Simulation summary

1. BiGeSbSe4 (I-4m2, tetragonal), pressure: 2 GPa: GGA-PBEsol lattice constant a 5.656 Å, lattice constant c 11.03 Å, density 6.770 g/cm³, mean distance to the nearest neighbour 2.775 Å, shortest distance from Ge to its first shell of neighbours 2.710 Å, longest distance from Ge to its first shell of neighbours 2.832 Å
2. Al2As3Ga (Imm2, orthorhombic), (001) biaxial strain, ε = +1%: GFN1-xTB (tight binding) energy relative to the unstrained cell 1.086 meV/atom, mean in-plane stress, positive in tension 0.773 GPa
3. Al3AsPSb (Cm, monoclinic): GGA-PBE (remark: doubtful) hole mass (harmonic mean over directions) 0.419 m_e
4. AlTaO4 (aluminium tantalate) (C2/m, monoclinic): HSE06@PBE calculated band gap 5.97 eV